At the r2SCAN meta-GGA level, a (101) film of PtTe (ca. 14 Å thick, outermost tellurium exchanged for selenium) shows an E<sub>vac</sub> − E<sub>VBM</sub> of 5.36 eV.